Simulation summary

Within transition-state theory with Eckart tunneling on PW6B95-D3(BJ)//ωB97X-D3(BJ), the reaction of Al(CH3)3 with N2H4 to form Al(NH2NH)(CH3)2 and CH4 in the gas phase (remark: the same calculation in ωB97M-V missed its lab check on rates) is found to have a log10 k_HPL at 100 °C (k in cm³/molecule/s) of -16.5, a log10 k_HPL at 200 °C (k in cm³/molecule/s) of -16.0, a log10 k_HPL at 300 °C (k in cm³/molecule/s) of -15.6 and a log10 k_HPL at 400 °C (k in cm³/molecule/s) of -15.2. Within transition-state theory with Eckart tunneling on r2SCAN-D4//ωB97X-D3(BJ), the reaction of Ir(CH2CHCH2)(CO)3 with N2H4 to form Ir(NH2NH)(CO)3 and CH3CHCH2 in the gas phase (remark: the same calculation in ωB97M-V missed its lab check on rates) is found to have a log10 k_HPL at 100 °C (k in cm³/molecule/s) of -19.1, a log10 k_HPL at 200 °C (k in cm³/molecule/s) of -18.3, a log10 k_HPL at 300 °C (k in cm³/molecule/s) of -17.6 and a log10 k_HPL at 400 °C (k in cm³/molecule/s) of -17.1. the gas-phase ligand exchange RhCp(CO)2 + AlCl3 → RhCl(CO)2 + AlCpCl2 was studied in transition-state theory with Eckart tunneling on r2SCAN-D4//ωB97X-D3(BJ) (remark: not checked against measurements; in ωB97M-V at 300 °C it's limited by the products' separation, so only an upper bound), where its log10 k_HPL at 100 °C (k in cm³/molecule/s) equals -29.2, its log10 k_HPL at 200 °C (k in cm³/molecule/s) equals -24.7, its log10 k_HPL at 300 °C (k in cm³/molecule/s) equals -21.8 and its log10 k_HPL at 400 °C (k in cm³/molecule/s) equals -19.8. the gas-phase addition Mo((CH3)3CN)2(N(CH3)2)2 + H2O → Mo((CH3)3CNH)((CH3)3CN)(N(CH3)2)2(OH) was studied in transition-state theory with Eckart tunneling on r2SCAN-D4//ωB97X-D3(BJ) (remark: not checked against measurements; may be far slower at low pressure), where its log10 k_HPL at 100 °C (k in cm³/molecule/s) equals -19.9, its log10 k_HPL at 200 °C (k in cm³/molecule/s) equals -18.9, its log10 k_HPL at 300 °C (k in cm³/molecule/s) equals -18.1 and its log10 k_HPL at 400 °C (k in cm³/molecule/s) equals -17.5.